{"compound": "gaseous Si(OMe)3", "system": "name: trimethoxosilicon", "method": "r2SCAN-D4//ωB97X-D3(BJ)", "remark": "not checked against measurements", "vertical ionization energy [eV]": 7.60, "adiabatic ionization energy [eV]": 6.22, "vertical electron affinity [eV]": 0.36, "adiabatic electron affinity [eV]": 1.22, "anion vertical detachment energy [eV]": 2.07}
{"compound": "elementary step WOF₂* + * → WOF* + F* on W(110)", "method": "rev-vdW-DF2", "remark": "this method missed its lab check", "activation barrier from the adsorbed reactant [eV]": 0.16, "energy of the transition state relative to the gas-phase reactant [eV]": -4.48}
{"compound": "amorphous InGaZnO4 with 6.9 OH per nm²", "system": "surface Zn atom (bonded to 4 O; 1.5 Å below the adsorbate-free surface's top heavy atom) beside the adsorbed product of the step O-H* + O-Mg(C5H5)* → (O)2Mg* + CpH (earlier: MgCp2 binds at O-H and loses Cp as CpH), coverage 0.86 per nm²", "method": "PBEsol ΔSCF on r2SCAN+rVV10 geometries", "remark": "its lab check passed, but had no case like this; one small patch, and a learned potential made the glass; the surface is metastable, as it has a lower form; its calibration, in a metal, may not carry over; the product may have lower forms", "core-level Zn 2p3/2 binding energy (from the vacuum level of the adsorbate-free surface, calibrated to one measured line) [eV]": 1025.88}
{"compound": "diamond-cubic Ge", "space_group": "Fd-3m", "system": "interstitial Zn", "method": "HSE06 hybrid DFT", "remark": "a charge may not be stable; a lower state may be missing; this method missed its lab check", "highest stable charge [e]": 2}
{"compound": "gallium nitride", "space_group": "P6₃mc", "system": "V_N at the c-screw threading dislocation along [0001], pure screw, b = [0001] along its own line, minimum-energy core found, single defect in a cell 10.4 Å long along the line", "method": "r2SCAN meta-GGA", "remark": "this method missed its lab check in Si", "binding energy to the dislocation (positive if they attract, charge +1) [eV]": 3.02}
{"compound": "oxygen vacancy with incorporated fluorine near the interface of amorphous SiO₂ on amorphous InGaZnO₄, model 2", "system": "z = 5.7 Å into amorphous SiO₂, with z = 0 at interface 1", "method": "HSE06 hybrid DFT", "remark": "one site in one model", "net spin moment (charge state 0) [μB]": 1, "length of the F atom's shortest bond, to Si (charge state 0) [Å]": 1.569, "intrinsic atomic orbital (IAO) charge of the F atom (charge state 0) [e]": -0.54, "largest Hirshfeld spin of one atom, on Si (charge state 0) [μB]": 0.66}
{"compound": "one Rh atom on free-standing monolayer 1H-MoTe2 with two Te vacancies, one in each face and as close as they can be", "system": "where it lands, in a periodic sheet of 61 atoms", "method": "r2SCAN+rVV10", "highest filled level relative to the vacuum (on the atom's side) [eV]": -4.86, "lowest empty level relative to the vacuum (on the atom's side) [eV]": -4.24}
{"compound": "dissociation of adsorbed OSiO into SiO* and O* on Si-terminated NbSi₂(101̄2)", "method": "harmonic transition-state theory on optB88-vdW//rev-vdW-DF2", "remark": "the same calculation in rev-vdW-DF2 missed its lab check on barriers; the surface itself rearranges; the barrier may be too low, as DFT didn't follow the whole path", "log10 of the forward rate constant in s⁻¹ (200 °C)": 7.4, "log10 of the forward rate constant in s⁻¹ (300 °C)": 8.4, "log10 of the forward rate constant in s⁻¹ (400 °C)": 9.1, "log10 of the backward rate constant in s⁻¹ (300 °C, per site at unit coverages)": 7.1}
{"compound": "silicon", "space_group": "Fd3̄m", "system": "cleavage along a (100) plane doped with P at Si sites, Γ_P = 1.69 nm⁻² (1 per 4 primitive 2D cells), cell charge q = 0, cleaved between atomic planes spaced by 1.36 Å", "method": "r2SCAN meta-GGA", "remark": "on a k-mesh that may miss the band edges", "calculated band gap (at a rigid opening of 0.25 Å) [eV]": 0.00, "calculated band gap (at a rigid opening of 0.45 Å) [eV]": 0.00, "calculated band gap (at a rigid opening of 0.65 Å) [eV]": 0.00, "calculated band gap (at a rigid opening of 0.9 Å) [eV]": 0.00, "calculated band gap (at a rigid opening of 1.4 Å) [eV]": 0.00, "calculated band gap (at a rigid opening of 2.2 Å) [eV]": 0.00}
{"compound": "the aqueous cleavage of the Si-Si bond of SiH(SiH3)F-SiH3 (a cluster model of silicon) by OH⁻", "system": "3 further explicit waters, etchant at 1 mol/L, associative path", "method": "ωB97M-V/SMD//B3LYP-D4", "remark": "this method missed its lab check", "electronic energy of the reactant complex relative to the separated reactants [kJ/mol]": -29.1, "electronic energy of the first transition state relative to the separated reactants (Si-O forms and 2 H transfers) [kJ/mol]": -27.9, "electronic energy of the first intermediate relative to the separated reactants (adduct) [kJ/mol]": -92.9, "electronic energy of the second transition state relative to the separated reactants (Si-Si breaks) [kJ/mol]": -67.1, "electronic energy of the second intermediate relative to the separated reactants (with the bond broken and a new group on the center) [kJ/mol]": -65.8, "electronic energy of the third transition state relative to the separated reactants (H transfer) [kJ/mol]": -57.0}
{"compound": "4H-SiC", "space_group": "P63mc", "system": "C on Si's site next to P on Si's site, 4H polytype, charge +1, C1 symmetry, local vibrational mode: the 5th highest of 7, mostly of atoms other than the defect's C and P, in a phonon gap", "method": "r2SCAN meta-GGA", "remark": "its lab check passed, but had no case like this", "isotope shift of the harmonic wavenumber (¹³C in place of ¹²C at the defect's C) [cm-1]": -1.5}
{"compound": "initially bare Si0.5Ge0.5(100), with buckled dimers (p(2×2)), after adsorbing 3.3 HCl per nm²", "system": "removal of one surface atom as GeCl4(g), lateral cell area of 1.23 nm²", "method": "HSE06//r2SCAN+rVV10", "remark": "not checked against measurements; an upper bound; one random arrangement of the alloy", "removal energy (at the easiest site found, with any ligands taken from the surface) [eV]": 7.61}
{"compound": "Y-substituted Pbca ZrO₂ (antipolar orthorhombic), Y/(all cations) = 6.25%, compensating O vacancy site fraction = 1.56%", "system": "in-plane lattice fixed to the polar phase's (111) plane at +2% biaxial strain, most stable orientation of this phase, one Zr₃₀Y₂O₆₃ special quasirandom structure", "method": "HSE06 on r2SCAN+rVV10 geometries", "remark": "not checked against measurements", "highest filled level relative to the polar Pca21 film's (aligned at the anions) [eV]": -0.07, "lowest empty level relative to the polar Pca21 film's (aligned at the anions) [eV]": 0.11}
{"compound": "free-standing (100) slab of polar orthorhombic (Pca21) ZrO₂ with 6 cation layers", "system": "c is the polar axis, O adatoms bound as peroxide, 1 per 26 Å² on each surface", "method": "HSE06 on r2SCAN+rVV10 geometries", "remark": "not checked against measurements; it may have no barrier to the lower form; only metastable; the k-mesh can miss a band edge", "electron affinity (from the bulk band edge, mean of both faces) [eV]": 2.95}
{"compound": "gaseous MoCpF2⁺", "system": "triplet, cation of: (cyclopentadienyl)difluoromolybdenum", "method": "ωB97X-D3(BJ)", "remark": "a ground state's spin is unsure", "zero-point energy [eV]": 2.452}
{"compound": "H-covered GaN(0001)-(2×2) surface with N adatoms", "system": "neutral Sn atom on Ga's site, 1.05 nm² slab cell", "method": "r2SCAN+rVV10", "remark": "this method missed its lab check; the dopant has lost some of that site's bonds; the polar slab has an unscreened field", "segregation energy from the fifth atomic layer to the third atomic layer (negative if favourable) [eV]": -0.95}